DFT results

interphase-boundary diffusion of Al along coincidence-matched Ru(0001)/N-terminated TiN(111), 16:13 supercell match, relative rotation 13.9°, with the strain (0.3% and 0.3%) applied to TiN | DFT (PBEsol) (remark: the same calculation in r2SCAN missed its lab check; an idealized interface) | segregation energy from its most stable site in bulk Ru (negative if bound): -1.00 eV
tantalum diffusion along the (10-13)[1-210] symmetric tilt grain boundary in hexagonal close-packed ruthenium | r2SCAN meta-GGA (remark: this method missed its lab check) | segregation energy from its most stable site in bulk Ru (negative if bound): -0.58 eV